Simulation summary

| compound | symmetry | method | remark | result |
|---|---|---|---|---|
| InAsNi2O6 | R3 | CHGNet 0.3.0 (machine-learned potential) | - | shear modulus (Hill average) 49.22 GPa; Young's modulus (Hill average) 131.4 GPa; elastic constant C11 211.5 GPa; elastic constant C12 112.9 GPa; elastic constant C13 91.41 GPa; elastic constant C33 185.8 GPa |
| Zr2TiSiO8 | I-4 | rigid-ion Morse (force field) | - | shear modulus (Hill average) 104.3 GPa; Young's modulus (Hill average) 274.4 GPa; elastic constant C11 451.7 GPa; elastic constant C12 222.4 GPa; elastic constant C13 130.4 GPa; elastic constant C33 383.5 GPa |
| PdFe | Pm-3m | EAM (force field) | not the ground state | shear modulus (Hill average) 42.67 GPa; Young's modulus (Hill average) 118.1 GPa; elastic constant C11 186.7 GPa; elastic constant C12 162.0 GPa; elastic constant C44 91.28 GPa |
| MgCd3Te4 | P3m1 | MACE-MPA-0 (machine-learned potential) | - | shear modulus (Hill average) 11.82 GPa; Young's modulus (Hill average) 31.69 GPa; elastic constant C11 49.82 GPa; elastic constant C12 28.10 GPa; elastic constant C13 20.83 GPa; elastic constant C33 59.70 GPa |